Calculated properties

According to GGA-PBEsol, ordered ScVGe<sub>0.5</sub>Si<sub>0.5</sub> (P4mm) has a magnetic moment of 0.1 μB/atom.
According to GGA-PBEsol, Hf1 O3 Pb1 (I4/m) has a mass density of 8.615 g/cm3, a mean distance to the closest neighbouring atom of 2.017 angstrom, an a-axis length of 13.02 angstrom, a lattice constant c of 3.944 angstrom and a shortest interatomic distance involving Pb of 2.222 angstrom.
According to PBE+D3, wurtzite AlP (P63mc) has a m<sub>h</sub>* (harmonic average over directions) of 0.441 m_0.
According to SevenNet-0 (machine-learned potential), Cr2Zr2C3Si (P3m1) has a lowest Γ-point phonon frequency excluding acoustic modes (imaginary reported as negative) of 60.64 cm⁻¹.
At the LDA level, Cu2InAlTe4 (I-4) shows a m<sub>h</sub>* (harmonic average over directions) of 0.139 m_0.
At the GLLB-SC level, ordered Ba<sub>0.5</sub>Sr<sub>0.5</sub>HfO<sub>3</sub> (Imm2) (under an applied pressure of 20 GPa) (remark: doubtful) shows a m<sub>h</sub>* (harmonic average over directions) of 0.940 m_0.
At the WC level, Mo1 P1 (Fm-3m) (remark: doubtful: it includes the strain energy of another functional's geometry) shows a relative energy E<sub>rel</sub> vs. the WC-type polymorph of 685.3 meV atom⁻¹.
According to LDA, L12 PdAu<sub>3</sub> (remark: doubtful) has an electronic DOS in a window of about ±0.2 eV centered on the Fermi energy of 0.313 states/eV per atom.